DFT results

Task: estimate the r2SCAN+rVV10 result for an AbC–BaaB-stacked antiparallel van der Waals heterobilayer of GaSe-type InS on SnSe2 (sites lettered from the bottom, anions in capitals, strained to a common lattice) (remark: not checked against measurements).
Answer: energy relative to AbC AccA stacking 4.81 meV per unit cell, vertical separation between the closest atomic planes of neighboring layers 3.102 Å, electrostatic potential jump from the vacuum below to the vacuum above -22.0 mV, interlayer shear mode (SM) frequency for rigid layers 14.1 cm⁻¹, interlayer breathing mode of rigid layers 25.5 cm⁻¹ and net electron gain of the top layer from the bottom layer 0.54 ×10¹² cm⁻²

Task: estimate the DFT (LDA) result for an antiparallel bilayer of GaSe-type AlSe on PtSe2 in AbC CbbC stacking (sites lettered from the bottom, anions in capitals, strained to a common lattice) (remark: not checked against measurements).
Answer: energy relative to AbC AccA stacking 72.52 meV per unit cell, vertical separation between the closest atomic planes of neighboring layers 3.762 Å and electrostatic potential jump from the vacuum below to the vacuum above 109.6 mV

Q: What does HSE06-D3(BJ) on r2SCAN+rVV10 geometries give for a bilayer of GaSe-type Ga2SSe (Se-Ga-Ga-S from the bottom) on PtSe2 in AbC CbbC stacking (sites lettered from the bottom, anions in capitals, strained to a common lattice) (remark: not checked against measurements; sensitive to the layer spacing, which this method didn't relax)?
A: The energy relative to AbC AccA stacking is 131.80 meV per unit cell.